Calculated properties

We ran r2SCAN on HSE06 geometries on a B-site vacancy next to a C-for-B substitution (V_B–C_B) in c-BN (charge +1, spin 3/2, about Cs symmetry, nucleus: N with 3 B at 1.52 to 1.53 Å, 2.81 Å from the atom with the most spin, mean of 2 alike) and found that its ¹⁴N nuclear quadrupole coupling constant is 2.34 MHz and its integrated spin magnetization in the atom's Voronoi volume is 0.636 electrons. We ran r2SCAN on HSE06 geometries on O on N's site next to S on N's site in wurtzite AlN (P63mc) (charge +1, spin 1/2, about C1 symmetry, nucleus: N with 4 Al at 1.86 to 1.89 Å, 3.29 Å from the atom with the most spin) (remark: this charge is never the stable one) and found that its ¹⁴N nuclear quadrupole coupling constant is -0.21 MHz and its integrated spin magnetization in the atom's Voronoi volume is 0.066 electrons. When a Zn-for-Ga substitution next to a Be-for-Ga substitution (Zn_Ga–Be_Ga) in GaN (charge -1, spin 1/2, about C1 symmetry, nucleus: N with 1 Be at 1.81 Å, 2 Ga at 1.95 to 1.96 Å and 1 Zn at 2.30 Å, with the most spin) is calculated with r2SCAN on HSE06 geometries, the ¹⁴N nuclear quadrupole coupling constant is 4.02 MHz and the integrated spin magnetization in the atom's Voronoi volume is 0.593 electrons. We ran r2SCAN on HSE06 geometries on a N-site vacancy next to a Hf-for-Si substitution (V_N–Hf_Si) in β-Si₃N₄ (charge 0, spin 1/2, on the N site with 3 Si at a mean 1.73 Å, about Cs symmetry, nucleus: N with 3 Si at 1.75 to 1.79 Å and 1 Hf at 2.74 Å, 2.74 Å from the atom with the most spin) and found that its ¹⁴N nuclear quadrupole coupling constant is -1.84 MHz and its integrated spin magnetization in the atom's Voronoi volume is 0.072 electrons.